First-principles data

Within PBE0-D3(BJ), the gas-phase reaction In(dmp)3 → In(dmp)2 + dmp (dmp: 3-dimethylaminopropyl) (remark: not checked against measurements) is found to have a bond dissociation enthalpy at 298 K of 256.9 kJ/mol and a reaction entropy at 298 K and 1 bar of 237 J/(mol K).
Sn substituting for Al at the Σ3 (112)[1-10] symmetric tilt grain boundary in CsCl-type RuAl (1.15 solute atoms per nm²) was studied in r2SCAN, where its shortest Sn-Ru distance equals 2.63 Å, its shortest Sn-Al distance equals 3.04 Å, its Bader charge of the Sn solute equals 0.58 e and its expansion normal to the boundary, relative to the clean one equals 0.05 Å.
Within ωB97M-V without VV10//ωB97X-D3(BJ), gaseous Hf(MeCp)(NMe2) (name: (dimethylamido)(methylcyclopentadienyl)hafnium) (remark: a ground state's spin is unsure; spin-contaminated) is found to have a dipole moment of 0.78 D.
Si impurity in TiB2 (space group P6/mmm) (Δμi ≤ 0 and vacancy E_f ≥ 0 as the only bounds on the rich limits, no limits from other compounds) was studied in optB86b-vdW on r2SCAN geometries (remark: the same calculation in r2SCAN missed its lab check; may not be converged with the cell's size; this route is in doubt), where its equilibrium activation energy of diffusion by Ti vacancies, from its most stable site (Ti-rich) equals 14.01 eV and its equilibrium activation energy of diffusion by Ti vacancies, from its most stable site (B-rich) equals 6.08 eV.